First-principles data

1. undoped Σ9 (221)[1-10] symmetric-tilt GB of fcc Cu, tensile loading along the GB normal, 0 K, lateral cell constrained, 80 sites, minimum in-plane width 5.1 Å, GBs 12 Å apart, E_cut = 450 eV, strain referred to the clean bicrystal length: r2SCAN meta-GGA bond length of the Cu–Cu neighbors most stretched under load at peak stress 2.84 Å, radius of the largest void, to the nearest nucleus, at the highest stress 2.2 Å, largest shear offset between neighbouring atoms at the highest stress 0.1 Å